HSE06 ΔSCF on r2SCAN+rVV10 geometries run on bare AlN (10-10) substrate, surface Al atom (bonded to 3 N, and to F of the adsorbate; 0.2 Å above the adsorbate-free surface's top heavy atom) beside reacted MoF6 (split into F4Mo (on Al and N) and 2 × F (on Al)), coverage 1.08 per nm² (remark: its lab check passed, but had no case like this; other products may be lower) finished: core-level Al 2p3/2 binding-energy shift (relative to the substrate's own line) = -0.17 eV
PBEsol ΔSCF on r2SCAN+rVV10 geometries run on clean (0001)-oriented α-Al2O3 surface, surface Al atom (bonded to 3 O, and to O of the adsorbate; 0.3 Å above the adsorbate-free surface's top heavy atom; one of 3 alike) beside intact adsorbed Ti(OMe)4, coverage 0.73 per nm² (remark: its lab check passed, but had no case like this) finished: core-level Al 2p3/2 binding-energy shift (relative to the substrate's own line) = -0.04 eV